Calculated properties

Q: What does PBEsol on HSE06 geometries give for a defect pair of substitutional O and substitutional Ge (O_C–Ge_C) in cubic diamond (carbon) (charge -1, spin 1/2, about C1 symmetry, nucleus: C with 3 C at 1.48 to 1.49 Å, with the most spin)?
A: The ¹³C isotropic hyperfine parameter a_iso is 116 MHz, the axial component b of the carbon-13 hyperfine tensor (A∥ = a + 2b) is 62.6 MHz and the net unpaired spin inside the atomic Voronoi polyhedron is 0.523 electrons.

Task: estimate the r2SCAN on HSE06 geometries result for Ni on La's site in hexagonal La2O3 (space group P-3m1) (charge -2, spin 1/2, about C1 symmetry, nucleus: Ni with 3 O at 1.94 to 2.10 Å and 2 La at 3.00 to 3.02 Å, part of the defect and with the most spin) (remark: not checked against measurements).
Answer: CQ(⁶¹Ni) 47.0 MHz

Q: What does binary-encounter-Bethe (BEB) theory on G0W0 levels//ωB97X-D3(BJ) give for gaseous ZrCl4(py) (name: tetrachloro(pyridine)zirconium) (remark: not checked against measurements)?
A: The electron-impact TICS at 100 eV is 29.9 Å², the electron-impact TICS at 200 eV is 23.4 Å², the electron-impact TICS at 500 eV is 13.5 Å² and the electron-impact TICS at 1000 eV is 8.16 Å².

Task: estimate the harmonic transition-state theory on optB88-vdW//rev-vdW-DF2 result for the reaction Ru(C6H6)(chd)* → Ru(chd)* + C6H6* on Ru(10-15) precovered with 5.9 O per nm² (1.69 nm² cell, chd: 1,3-cyclohexadiene) (remark: the same calculation in rev-vdW-DF2 missed its lab check on clean surfaces' barriers; the layer rearranges into a higher form than its reference, and a lower one may exist; an adsorbate's ring lies on the surface, and has nearly left its metal; the search may have missed a lower arrangement of the layer; may be too fast, as any rise to the separated fragments isn't counted).
Answer: log10 of the forward rate coefficient in s⁻¹ at 200 °C 10.6, log10 of the forward rate coefficient in s⁻¹ at 300 °C 11.1 and log10 of the forward rate coefficient in s⁻¹ at 400 °C 11.4

Q: What does r2SCAN+rVV10 on r2SCAN geometries give for the recoil ejection of AlF from the surface of pristine Al(110) after an uptake of 8.9 F atoms nm⁻² (kick along the outward normal to the group AlF as a whole with ligands that it shared with its neighbours, which has 7 Al-Al and 1 F-Al bonds to the surface and whose Al lies 4.31 Å below the highest atom, 0.90 nm² cell at 0 K) (remark: the same calculation in r2SCAN missed its lab check on differences between elements' cohesive energies)?
A: The rigid separation energy of neutral AlF from the surface (no atoms relaxed) is 4.77 eV.

Task: estimate the r2SCAN+rVV10 result for the band of the Al-O stretch of OH bonded to two Al (2 modes per cell) at the reacting site after the step O-H* + Si(nPr)Cl3 → O-Si(nPr)Cl2* + HCl on hydroxylated α-Al2O3(0001) surface with 15.3 bridging OH groups per nm² (1.4 nm² supercell) (remark: such values missed their lab check in r2SCAN+rVV10; the product may have lower forms; less sure, as it couples to atoms that were held).
Answer: ω_harm (intensity-weighted mean) 688 cm⁻¹

Q: What does rev-vdW-DF2 give for the reaction Pt(CH3)2(CO)* → Pt(CH3)2* + CO* on Pt(111) (remark: this method puts whole depositions too far uphill)?
A: The reaction energy E_rxn, non-interacting separate adsorbates is -0.24 eV.

Q: What does RPBE//rev-vdW-DF2 give for adsorbed IrCl3 on Ir(111) with preadsorbed CH3 at 7.8 per nm² (1.03 nm² surface supercell) (remark: the same calculation in rev-vdW-DF2 missed its lab check on clean surfaces)?
A: The surface binding energy of the adsorbate, Eb (negative if bound) is 0.53 eV.

Q: What does PBE0-D3(BJ)//ωB97X-D3(BJ) give for the reaction RhCl3(g) + SiHCl3(g) → Rh(SiCl3)Cl2(g) + HCl(g) (remark: not checked against measurements; a ground state's spin is unsure)?
A: The singlet TS enthalpy relative to isolated reactants (T = 298 K) is -69.1 kJ mol⁻¹.

Q: What does LAK ΔSCF on r2SCAN geometries give for a Ga atom (neighbours O at 1.81, 1.84 and 1.85 Å; H at 1.61 Å; nearest metal Zn at 2.95 Å; 1.61 Å from the defect) at an O vacancy holding one H (charge +1; as H on metal; the missing O was bonded to 1 Ga and 3 Zn; nearest metals Zn at 1.9 Å, Ga at 2.0 Å, Zn at 2.0 Å, Zn at 2.4 Å and Zn at 3.1 Å) in amorphous Ga-Zn oxide (Ga:Zn = 1:5) (remark: not checked against measurements; a learned potential made the glass; without the cell's charged background, about 0.2 eV higher per unit of positive charge)?
A: The Ga 2p core-level binding energy shift relative to the Ga average in the defect-free film is -0.52 eV.

Q: What does PBE0-D3(BJ)//ωB97X-D3(BJ) give for the gas-phase dissociative ionization e⁻ + Sn(NMe2)4 → Sn(NMe2)3 + NMe2⁺ (rearranged) + 2 e⁻ (remark: not checked against measurements)?
A: The thermochemical threshold at 0 K is 8.05 eV.

Q: What does RPBE//rev-vdW-DF2 give for the Al(CH3)2Cl/RhAl(110) adsorption system (Al/Rh-terminated, 3.0 PF3/nm² preadsorbed) (1.01 nm² surface supercell) (remark: the same calculation in rev-vdW-DF2 missed its lab check on clean surfaces)?
A: The surface binding energy of the adsorbate, Eb (negative if bound) is 0.24 eV and the change in adsorption energy relative to the clean surface (positive = weaker binding) is 0.80 eV.

Q: What does RPBE//r2SCAN+rVV10 give for the reaction SiHCl2* → SiHCl* + Cl* (decomposition of an adsorbed fragment; the group's Cl moves to a surface Ge atom that is bonded to its site, and its Si atom bonds to a surface Ge atom that is bonded to its site) at neighbouring atoms of two dimers in one row (Ge-SiHCl2 and Ge-H) on clean Ge(001)-(2×1) apart from the reaction site (surface cell area 2.56 nm²) (remark: r2SCAN+rVV10 missed its lab check on barriers; a state with two lone dangling bonds may have a lower, spin-polarized form; the reference surface relaxed to a lower form)?
A: The forward activation energy is 0.88 eV and the reverse barrier is 0.22 eV.

Q: What does PBEsol ΔSCF on r2SCAN geometries give for Ba on Hf's site next to a vacancy of O in monoclinic HfO2 (space group P21/c) (charge 0, on the O site with 3 Hf at 2.04 to 2.14 Å, atom: Hf with 6 O at 2.01 to 2.15 Å, 2.3 Å from the defect) (remark: such values missed their lab check, which had only other elements; the frozen core may make Hf's shifts 10 to 20% too large)?
A: The Hf 4f core-electron binding energy shift (ΔCEBE) relative to the pristine lattice is 0.29 eV.

Q: What does HSE06 on r2SCAN geometries give for an O atom (bonded to 2 In and 1 Ga at 1.85 to 2.11 Å) in amorphous phase of In-Ga-Zn-O with 1:1:2 cation stoichiometry (sample 7, generated by quenching, no defect introduced) (remark: such values missed their lab check; a learned potential made the glass)?
A: The NQCC C_Q for ¹⁷O is 5.55 MHz.

Task: estimate the r2SCAN+rVV10 result for 6.25 cat.% La-doped monoclinic (P21/c) HfO2 with charge-compensating vacancies on 1.56% of the oxygen sites and the dopants filling consecutive cation planes perpendicular to the c axis of the polar phase (unstrained Hf30La2O63 supercell) (remark: not checked against measurements).
Answer: average ion-clamped dielectric constant ε∞ 4.58

Q: What does HSE give for Pd replacing Zn (Pd_Zn) in cubic MgZn3Se4 (space group No. 215) (atomically ordered alloy)?
A: The most positive thermodynamically stable charge state is 1 e and the lowest value of q among the stable charge states is -1 e.

Task: estimate the TASK on r2SCAN geometries result for Be-doped 4H-SiC (P6₃mc, 1.3×10²¹ cm⁻³, 2.78% of C sites substituted) (charge-neutral periodic doping, quasicubic site bonded to 4 silicon atoms, cell fixed to the undoped r2SCAN lattice, dopant site symmetry 3m, no spin-orbit interaction) (remark: not checked against measurements; another form is close in energy, and other methods may prefer it; the valence band edge is ill-defined).
Answer: energy of the lowest majority-spin VBM-derived level relative to the undoped VBM -0.182 eV, spectral weight of the lowest component of the split valence band maximum in the majority-spin channel 68 %, majority-spin VB edge shift (doped − undoped), second-lowest split level 0.914 eV and spectral weight of the second-lowest majority-spin level derived from the valence-band edge 27 %

Task: estimate the r²SCAN result for a Ga atom (neighbours O at 1.84, 1.89 and 1.90 Å; H at 1.55 Å; nearest metal Ga at 2.90 Å; 1.55 Å from the defect) at an O vacancy holding one H (charge +1; as H on metal; the missing O was bonded to 3 Ga; nearest metals Ga at 1.9 Å, Ga at 2.4 Å, Ga at 2.8 Å, Zn at 2.9 Å and Zn at 3.4 Å) in amorphous GaZnO_x (Ga/Zn = 1/1) (remark: not checked against measurements; a learned potential made the glass; without the cell's charged background, about 0.2 eV higher per unit of positive charge; with the core hole its sign may differ).
Answer: initial-state Ga 1s core-level shift (CLS) from the mean Ga binding energy in the defect-free film -0.05 eV and defect-induced initial-state shift in the Ga 1s binding energy of the same atom -0.28 eV

Q: What does r2SCAN ΔSCF give for a Ga atom (neighbours O at 1.90, 1.92, 1.93, 1.97 and 2.00 Å; nearest metal Zn at 2.96 Å; 3.78 Å from the defect) at an O vacancy (charge +2; the missing O was bonded to 2 Ga and 1 Zn; nearest metals Zn at 1.7 Å, Ga at 2.2 Å, Ga at 2.6 Å, Ga at 3.1 Å and Zn at 3.1 Å) in amorphous GaZnO_x (Ga/Zn = 2/1) (remark: not checked against measurements; a learned potential made the glass; includes a lasting rearrangement of the glass; without the cell's charged background, about 0.2 eV higher per unit of positive charge)?
A: The Ga 2p core-level binding energy shift relative to the Ga average in the defect-free film is -0.18 eV.

Task: estimate the ωB97M-V//ωB97X-D3(BJ) result for gaseous Mo(O)H(iPr-amd) (name: (N,N'-diisopropylacetamidinato)hydridooxomolybdenum) (remark: not checked against measurements; a ground state's spin is unsure).
Answer: electron affinity (adiabatic) 0.66 eV

Q: What does GGA-PBEsol give for Re_1 on clean MgO(100) (remark: the same calculation in r2SCAN+rVV10 missed its lab check on barriers; assumes that the spin changes freely along the path)?
A: The lowest-barrier direction's hop activation energy is 0.674 eV.

Q: What does r2SCAN on r2SCAN+rVV10 geometries give for a C atom (bonded to 3 H and Al; one of 2 alike) of intact adsorbed AlMe2Cl on NH-terminated TiN(111) (1 ML of NH on the sites of the next N layer) (at a coverage of 1.08/nm²) (remark: an idealized termination; a bond of the surface opens; the hole is probably overscreened in this small cell)?
A: The Bader charge of C with the core hole (hole charge included) is -1.33 e and the change in adsorbate Bader electron population from the ground state to the core-hole state (overestimates electron transfer) is 0.23.

Q: What does HSE give for Pd replacing Mo (Pd_Mo) in 2H-molybdenum disulfide (space group No. 194) (remark: a less sure level; less sure for a partly filled d or f shell; a lower state may be missing)?
A: The (0/-1) thermodynamic transition level below the conduction band edge is 0.79 eV.